Simulation summary

- O$_3$ adsorbate on Ru(0001) precovered with acetylacetonate (acac) at an areal density of 2.5 nm⁻², 1.59 nm² cell, acac: acetylacetonate: optB88-vdW//rev-vdW-DF2 (remark: the same calculation in rev-vdW-DF2 missed its lab check on clean surfaces; includes a transfer of charge that depends on the cell, and is probably overstated; an adsorbed state may be short-lived; only a state on top of the layer, and a chemisorbed one may have been missed; it may split as it lands) adsorption energy E$_{ads}$ (negative = bound) -1.28 eV